When CdSe (wurtzite, P63mc) at ambient pressure is measured, the band gap is 1.73 eV (at Γ). With GLLB-SC, we obtain for wurtzite CdSe (at 1 GPa) a theoretical energy gap of 1.51 eV.